crystal, symmetry, system, theory, remark, result
non-crystalline InGaZnO₄ formed by cooling at 270 kelvin per picosecond, -, "Zn atom (bonded to 4 O; 3.52 Å from the defect) at an O vacancy holding one H (charge +1; as H on metal; the missing O was bonded to 1 In and 3 Zn; nearest metals Zn at 1.9 Å, Zn at 2.3 Å, In at 2.6 Å, Zn at 2.9 Å and Ga at 3.2 Å)", LAK on r2SCAN geometries, such values missed their lab check; a learned potential made the glass; includes a lasting rearrangement of the glass, QCC C_Q for Zn-67 -9.1 MHz
clean (100) surface of TiN, -, "reaction WF6 → WF6* (between the inhibitors) at a full inhibitor layer of aniline (bound by aniline → C6H6N* + ½ H2; 4.5 per nm²), less one molecule per cell,, surface cell area 1.78 nm²", r2SCAN+rVV10, not checked against measurements, ΔEr for forming the adsorbed products from the non-interacting reactants -2.60 eV
the gas-phase reaction Y(NEtMe)3 → Y(NEtMe)2 + NEtMe, -, -, ωB97M(2)//PBE0-D3(BJ), not checked against measurements, BDE at 298 K 343.8 kJ mol⁻¹
the reaction cyclo[C(CH2)CCCCHCH]* + O* → cyclo[C(CH)CCCCHCH]* + OH* on Ru(10-15), -, -, r2SCAN+rVV10//rev-vdW-DF2, not checked against measurements, "surface reaction energy ΔE, each adsorbate in its own cell 0.48 eV"
transition state of the gas-phase reaction Mo(CO)5 + Si(OH)2(OSiH3)2 → MoH(OSi(OH)(OSiH3)2)(CO)5, -, singlet path; second reactant: a molecular model of a geminal silanol; surface modeled: silica, ωB97X-D3(BJ), -, modulus of the imaginary frequency ω‡ 1198 1/cm; length of the additional C-H bond between the two reactants 1.64 angstrom; MBO of the extra C–H bond between the two reactants 0.22; Hirshfeld fragment charge (first reactant) 0.27 e
monoclinic HfO₂, No. 14, "Si incorporated on the Hf sublattice (Si(Hf)), charge -1, spin 1/2, about C1 symmetry, nucleus: O with 3 Hf at 2.07 to 2.15 Å, 2.66 Å from the atom with the most spin", PBEsol on HSE06 geometries, -, "¹⁷O isotropic hyperfine coupling constant -24.0 MHz; oxygen-17 anisotropic hyperfine constant b, defined by A∥ = a + 2b -3.54 MHz; ¹⁷O quadrupolar coupling constant CQ 0.79 MHz; spin density integrated over the atom's Voronoi cell 0.040 electrons"
LaRhIn₅, No. 123, after r2SCAN structural relaxation, LAK + Boltzmann transport with a constant mean free path, the same calculation in r2SCAN missed its lab check, "low-field ordinary Hall constant at 295 K for a field applied along the a direction (positive if hole-like) 4.95 ×10⁻¹⁰ m³/C; initial slope dρ_H/dB of the ordinary Hall resistivity at 295 K for B ∥ c (negative if electron-like) -2.68 ×10⁻¹⁰ m³/C; ordinary ⟨RH⟩ (295 K, B → 0, orientation average) 2.41 ×10⁻¹⁰ m³/C"
"Lu adatom on LuSi(001) (CrB prototype, Lu/Si termination)", -, without surface reconstruction, RPBE, the same calculation in r2SCAN missed its lab check on pure metals' adatoms; this ideal face wouldn't be stable in equilibrium, "migration energy Em for motion along [100] 1.42 eV; E_f + Em, diffusion ∥ [100], stoichiometric, 300 °C 2.87 eV; barrier height for migration crosswise to [100] 1.42 eV; sum of formation and migration energies for diffusion across [100], stoichiometric composition at 300 °C 2.87 eV"
reaction 2 Ni(dmap)2(g) + SiH3N(CH3)2(g) → Ni2Si(s) + 4 CH3N(CH3)CH2C(CH3)O(g) + CH3NCH2(g) + 4 H2(g), -, dmap: 1-dimethylamino-2-propoxide, CCSD(T) with measured sublimation enthalpies and rev-vdW-DF2's formation energy of the solid, -, heat of reaction at 298 K (ΔH) 2.37 eV
surface decomposition of AlHF* to AlH* + F* on the Al termination of RuAl(100), -, -, optB88-vdW//rev-vdW-DF2, the same calculation in rev-vdW-DF2 missed its lab check, "ETS − EIS, with the adsorbed reactant as initial state 0.53 eV"
an isolated pair of neutral As and Re atoms, -, "lowest electronic state found, classical scattering by the repulsive part of the potential, by centre-of-mass energy", scalar-relativistic ωB97M-V, not checked against measurements, momentum-transport cross section for collisions at 100 eV 4.73 Å²; momentum-transport cross section for collisions at 300 eV 3.03 Å²; momentum-transport cross section for collisions at 1000 eV 1.71 Å²; momentum-transport cross section for collisions at 3000 eV 0.960 Å²
non-crystalline Ga-Zn oxide of metal composition Ga:Zn = 1:2, -, "Ga atom (bonded to 4 O; 3.78 Å from the defect) at an O vacancy holding two H (charge +2; as one H on metal and a hydroxyl; the missing O was bonded to 2 Ga and 1 Zn; nearest metals Ga at 1.8 Å, Ga at 1.9 Å, Zn at 2.3 Å, Zn at 2.7 Å and Zn at 3.6 Å)", HSE06 on r2SCAN geometries, "such values missed their lab check; a learned potential made the glass; the sign means little, as η is near 1", C_Q (e²qQ/h) of ⁷¹Ga 14.4 MHz
α-quartz SiO₂(0001) slab at a geminal hydroxyl coverage of 9.7 OH/nm², -, "etch step (*O)2SiF2 + CH2F2(g) → (*O)SiF3 + *OCH2F (CH2F2 breaking the Si-O back bond), cell area 1.44 nm²", RPBE//r2SCAN+rVV10, not checked against measurements, energy change on adsorption of the intact reactant (negative if bound) -0.01 eV; relative energy of the product (separated reactants = 0) 2.68 eV; reaction energy ΔE at the best site identified (product minus isolated reactants) 1.58 eV
NbBr₅, No. 62, -, rev-vdW-DF2, -, shortest bromine-niobium distance 2.435 angstrom
wet-etch step in which H₃PO₄ and H₃O⁺ in water jointly break the Si-O bond of the SiO₂ cluster model Si(OH)₂F-OSiH₃, -, "3 more waters included explicitly, 1 mol dm⁻³ etchant with its components already associated, proceeds associatively", LC-ωPBE-D3(BJ)/SMD//B3LYP-D4, this method missed its lab check; the change with temperature is unreliable, lg(k/s⁻¹) per bond from Eyring theory at 80 °C and c(preassociated etchant) = 1 mol/L 2.2; lg(k/s⁻¹) per bond from Eyring theory at 160 °C and c(preassociated etchant) = 1 mol/L 2.2
gaseous SnMe3(O2CH), -, name: (formato)trimethyltin, PBE0-D3(BJ)//ωB97X-D3(BJ), not checked against measurements, first vertical ionization energy 9.58 eV; IE_ad 8.48 eV; adiabatic electron affinity EA_ad (anion undergoes rearrangement) 0.09 eV; E(neutral) − E(anion) at the rearranged anion geometry 1.95 eV
interstitial H at the (114)[1-10] symmetric tilt grain boundary in C11b MoSi2, -, one solute atom per 0.81 nm², r²SCAN, not checked against measurements; the host has moments that may be an artifact; the fracture surfaces are metastable, "effect of solute on work of separation, per solute atom, Rice-Wang (positive = cohesion-enhancing, negative = embrittling), ground-state solute site on either fracture surface -0.70 eV; change in work of separation per unit area (solute at its most stable site on either fracture surface) -0.14 J/m^2; free surface segregation energy E_seg (bulk MoSi₂ interstitial reference, solute in its lowest-energy site on either fracture surface, exothermic negative) -1.59 eV"
gas-phase reaction SiMe3(OiPr) → SiMe2(OiPr) + Me, -, -, a collision-limit estimate on CCSD(T)//PBE0-D3(BJ), not checked against measurements, upper limit of log10 k∞ (k∞ in s⁻¹) at 200 °C -24.0; upper limit of log10 k∞ (k∞ in s⁻¹) at 300 °C -16.5; upper limit of log10 k∞ (k∞ in s⁻¹) at 400 °C -11.3
clean C54 TiSi₂(001) surface, -, "B atom (bonded to 3 F, and to Si of the surface) of intact adsorbed BF3, adsorbed at a surface density of 0.64 × 10¹⁴ per cm²", r2SCAN ΔSCF on r2SCAN+rVV10 geometries, "its lab check passed, but had no case like this; the thin slab distorts; the surface is metastable, as it has a lower form", "B 1s BE (vs. EF, one-point calibration to experiment) 192.45 eV"
gas-phase dissociative ionization e⁻ + WF5(NEtMe) → WF5⁺ + NEtMe + 2 e⁻, -, -, r2SCAN-D4//ωB97X-D3(BJ), not checked against measurements, minimum energy thermochemically required for the reaction at 0 K 11.95 eV
"gaseous 1,3-diisopropyltriazene (Htriaz)", -, "C atom (bonded to 3 H and C; C-C 1.52 Å; one of 2 alike), isolated-molecule calculation", HSE06 ΔSCF on r2SCAN+rVV10 geometries, -, vacuum-referenced C 1s core-level binding energy calibrated against one experimental peak 290.22 eV; C 1s CLS relative to C coordinated to 4 H in an isolated CH₄ molecule -0.62 eV
gaseous MoCp2(OH)2⁻, -, "rearranged, anion of: bis(cyclopentadienyl)dihydroxomolybdenum", ωB97M-V//ωB97X-D3(BJ), a ground state's spin is unsure, lowest-energy spin multiplicity 4
pristine tungsten (110) substrate, -, "O atom (bonded to Ru) of intact adsorbed RuO4, adsorbed at a surface density of 0.88 × 10¹⁴ per cm²", PBEsol ΔSCF on r2SCAN+rVV10 geometries, "its lab check passed, but had no case like this; partly dissociated, with a bond stretched by over 18%; at best metastable, as a reacted form is lower; a charge-transfer final state, so the main line may lie higher", "O 1s BE (vs. EF, one-point calibration to experiment) 530.20 eV"
gas-phase reaction ZnCl(NMe2) → ZnHCl + MeN=CH2, -, -, ωB97M-V//PBE0-D3(BJ), not checked against measurements, one-step activation enthalpy at 298 K 181.7 kJ mol⁻¹; Gibbs free energy of activation at 298 K and 1 bar (one step) 182 kJ mol⁻¹; Gibbs free energy of activation at 500 K and 1 bar (one step) 181 kJ mol⁻¹; Gibbs free energy of activation at 700 K and 1 bar (one step) 179 kJ mol⁻¹
gas-phase ligand-exchange reaction CuCl + Si₂H₆ → CuH + SiH₃SiH₂Cl, -, -, PBE0-D3(BJ)//ωB97X-D3(BJ), not checked against measurements, enthalpy of reaction at 298 K 32.4 kJ mol⁻¹
sapphire (Al₂O₃), -, "N–C complex (N(O)–C(O)), charge +2, spin 1/2, about C1 symmetry, nucleus: Al with 5 O at 1.86 to 2.00 Å and 1 N at 1.96 Å, 2.86 Å from the atom with the most spin", HSE, -, spin density integrated over the atom's Voronoi cell 0.011 electrons; l = 0 projected spin population in the atom's PAW sphere 0.003 electrons; site-projected net spin of p character (PAW sphere) 0.004 electrons; atomic d spin population ρd (PAW sphere) 0.002 electrons
HfZrO4, Pc, "vacancy of O next to a vacancy of Zr, polar orthorhombic phase, Hf and Zr in alternate (001) planes, charge -3, spin 1/2, on the O site with 1 Hf and 2 Zr at a mean 2.11 Å, about C1 symmetry", DD-PBE0 on HSE06 geometries, -, integrated spin density summed over all Hf sites 0.33 electrons; integrated spin density summed over all O sites 0.36 electrons; integrated spin density summed over all Zr sites 0.31 electrons
dimerized (100) surface of Si₀.₅Ge₀.₅ with (2×1) periodicity and one hydrogen atom adsorbed on each dimer atom, -, surface Ge atom (bonded to H and 3 Si; level with the surface's top heavy atom), r2SCAN ΔSCF on r2SCAN+rVV10 geometries, one random arrangement of the alloy; a 3p hole stands in for the 3d one, "vacuum-referenced Ge 3d5/2 core-level binding energy calibrated against one experimental peak 33.86 eV; Ge 3d5/2 binding energy shift relative to the substrate peak 0.22 eV; Ge 3d5/2 CLS in the initial-state approximation, relative to the substrate peak -0.03 eV; Ge 3d5/2 final-state shift vs. the substrate line 0.25 eV"
MnOF⁻ + F dissociation channel of electron attachment to an isolated MnOF₂ molecule, -, -, CCSD(T)//ωB97X-D3(BJ), not checked against measurements; some of this molecule's thresholds have a large triples correction; spin-contaminated, minimum energy thermochemically required for the reaction at 0 K 1.85 eV
"bare Ru(0001) versus methylated amorphous SiO2 (a model of SiOCH), with 2.8 Si-CH3 and 1.4 OH per nm²", -, "initial uptake of bis(ethylcyclopentadienyl)ruthenium after the inhibitor iodoethane (100 Pa; a layer with a one-molecule gap in each cell wherever it stays), precursor at 10 Pa", transition-state theory on rev-vdW-DF2//r2SCAN+rVV10 (no better than guessing on published processes), "this method missed its lab check on sticking probabilities; first steps on ideal surfaces, not a film's selectivity; one patch of a glass that a learned potential made; the slab may have a lower form; this approach missed its lab check on selectivity; uptake on Ru(0001) may be too high; uptake on SiOCH may be too high", log10 of the uptake rate ratio of Ru(0001) to SiOCH at 250 °C 17.8; log10 of the uptake rate ratio of Ru(0001) to SiOCH at 350 °C 15.0
YNi₂Ge₂, No. 139, -, RPBE + Boltzmann transport, the same calculation in r2SCAN missed its lab check, "ρa(295 K), phonon-limited 32.4 uOhm cm; c-axis phonon-limited resistivity at 295 K 16.7 uOhm cm; orientationally averaged phonon-limited resistivity at 295 K 24.7 uOhm cm"
reaction [SbCl(OH)₅]⁻ + Cl⁻ + H⁺ ⇌ [SbCl₂(OH)₄]⁻ + H₂O in aqueous solution, -, -, ωB97M-V/SMD//B3LYP-D4 with 12 explicit outer waters plus a DLPNO-CCSD(T) correction found without them, "not checked against measurements, and ωB97M-V/SMD's mean absolute error on binding constants is 1.8 log units", logarithm of the equilibrium constant (log_10 K) at 25 °C 1.0